Simulation summary

[a dielectric-dependent hybrid + spin-orbit coupling] β-(Al0.125Ga0.875)2O3/β-Al1.25In0.5Ga0.25O3 heterojunction, pseudomorphic on β-Al1.25In0.5Ga0.25O3(010) (remark: this method failed a lab check: barrier for holes): valence band discontinuity ΔE_v (positive if higher in β-(Al0.125Ga0.875)2O3) = 0.188 eV
[HSE06 + spin-orbit coupling] Ge/MgS0.9375Se0.0625 on GaAs(110): valence band discontinuity ΔE_v (positive if higher in Ge) = 3.14 eV, calculated bandgap of Ge = 0.711 eV, calculated bandgap of MgS0.9375Se0.0625 = 4.33 eV
[HSE06 + spin-orbit coupling] Al0.1875Ga0.8125N/Al0.8125Ga0.1875N on Al0.1875Ga0.8125N(0001) (remark: this method failed a lab check: barrier for holes): valence band discontinuity ΔE_v (positive if higher in Al0.1875Ga0.8125N) = 0.348 eV
[a dielectric-dependent hybrid + spin-orbit coupling] silver tantalate/strontium hafnate heterojunction, pseudomorphic on NdScO3(001): valence band discontinuity ΔE_v (positive if higher in AgTaO3) = 1.02 eV, calculated bandgap of AgTaO3 = 3.19 eV, calculated bandgap of SrHfO3 = 6.32 eV
[HSE06 + spin-orbit coupling] GaAs0.5P0.5/Zn0.75Mg0.25S0.25Se0.75 on GaAs0.5P0.5(110): valence band discontinuity ΔE_v (positive if higher in GaAs0.5P0.5) = 0.967 eV, calculated bandgap of GaAs0.5P0.5 = 2.01 eV, calculated bandgap of Zn0.75Mg0.25S0.25Se0.75 = 2.71 eV
[a dielectric-dependent hybrid + spin-orbit coupling] silver niobate/calcium hafnate heterojunction, pseudomorphic on KTaO3(001): valence band discontinuity ΔE_v (positive if higher in AgNbO3) = 1.22 eV, calculated bandgap of AgNbO3 = 2.24 eV, calculated bandgap of CaHfO3 = 6.70 eV
[a dielectric-dependent hybrid + spin-orbit coupling] β-Al0.25In0.25Ga1.5O3/β-(Al0.75In0.25)2O3 heterojunction, pseudomorphic on β-Al0.75In0.5Ga0.75O3(010) (remark: this method failed a lab check: barrier for holes): valence band discontinuity ΔE_v (positive if higher in β-Al0.25In0.25Ga1.5O3) = 0.254 eV
[a dielectric-dependent hybrid + spin-orbit coupling] NaTa0.5Sb0.5O3/lead titanate heterojunction, pseudomorphic on NdGaO3(001): valence band discontinuity ΔE_v (positive if higher in NaTa0.5Sb0.5O3) = -1.99 eV, calculated bandgap of NaTa0.5Sb0.5O3 = 5.50 eV, calculated bandgap of PbTiO3 = 2.31 eV
[a dielectric-dependent hybrid + spin-orbit coupling] sodium antimonate/strontium titanate heterojunction, pseudomorphic on SrTiO3(001): valence band discontinuity ΔE_v (positive if higher in NaSbO3) = -1.08 eV, calculated bandgap of NaSbO3 = 3.31 eV, calculated bandgap of SrTiO3 = 3.45 eV
[HSE06 + spin-orbit coupling] AlAsSb (Sb fraction 0.75)/HgZnTe (Hg fraction 0.375) heterojunction, pseudomorphic on GaSb(110): valence band discontinuity ΔE_v (positive if higher in AlAs0.25Sb0.75) = -0.104 eV, calculated bandgap of AlAs0.25Sb0.75 = 1.46 eV, calculated bandgap of Hg0.375Zn0.625Te = 0.985 eV
[HSE06 + spin-orbit coupling] gallium nitride/InGaN (In fraction 0.25) heterojunction, pseudomorphic on In0.125Ga0.875N(0001) (remark: this method failed a lab check: barrier for holes): valence band discontinuity ΔE_v (positive if higher in GaN) = -0.180 eV
[HSE06 + spin-orbit coupling] In0.4375Ga0.5625P/ZnSe0.6875Te0.3125 on GaAs(110): valence band discontinuity ΔE_v (positive if higher in In0.4375Ga0.5625P) = -0.110 eV, calculated bandgap of In0.4375Ga0.5625P = 1.94 eV, calculated bandgap of ZnSe0.6875Te0.3125 = 1.94 eV
[a dielectric-dependent hybrid + spin-orbit coupling] SrHfO3/PbZr0.5Ti0.5O3 on SrZr0.5Hf0.5O3(001): valence band discontinuity ΔE_v (positive if higher in SrHfO3) = -1.30 eV, calculated bandgap of SrHfO3 = 6.44 eV, calculated bandgap of PbZr0.5Ti0.5O3 = 3.14 eV
[HSE06 + spin-orbit coupling] CdSeTe (Te fraction 0.6875)/InPSb (Sb fraction 0.375) heterojunction, pseudomorphic on CdSe0.6875Te0.3125(110): valence band discontinuity ΔE_v (positive if higher in CdSe0.3125Te0.6875) = -0.385 eV, calculated bandgap of CdSe0.3125Te0.6875 = 1.10 eV, calculated bandgap of InP0.625Sb0.375 = 0.218 eV
[a dielectric-dependent hybrid + spin-orbit coupling] potassium tantalate/silver tantalate heterojunction, pseudomorphic on KTaO3(001): valence band discontinuity ΔE_v (positive if higher in KTaO3) = -0.693 eV, calculated bandgap of KTaO3 = 3.77 eV, calculated bandgap of AgTaO3 = 3.23 eV
[HSE06 + spin-orbit coupling] InGaN (In fraction 0.25)/AlGaN (Al fraction 0.5625) heterojunction, pseudomorphic on GaN(0001) (remark: this method failed a lab check: barrier for holes): valence band discontinuity ΔE_v (positive if higher in In0.25Ga0.75N) = 0.600 eV
[a dielectric-dependent hybrid + spin-orbit coupling] K0.5Ag0.5NbO3/Ca0.5Pb0.5SnO3 heterojunction, pseudomorphic on SrTiO3(001): valence band discontinuity ΔE_v (positive if higher in K0.5Ag0.5NbO3) = -0.411 eV, calculated bandgap of K0.5Ag0.5NbO3 = 2.59 eV, calculated bandgap of Ca0.5Pb0.5SnO3 = 3.51 eV
[HSE06 + spin-orbit coupling] InGaAs (In fraction 0.4375)/InAlP (In fraction 0.625) heterojunction, pseudomorphic on In0.25Al0.75As(001): valence band discontinuity ΔE_v (positive if higher in In0.4375Ga0.5625As) = 0.672 eV, calculated bandgap of In0.4375Ga0.5625As = 0.743 eV
[HSE06 + spin-orbit coupling] GaN/Al0.875Ga0.125N on Al0.1875Ga0.8125N(0001) (remark: this method failed a lab check: barrier for holes): valence band discontinuity ΔE_v (positive if higher in GaN) = 0.531 eV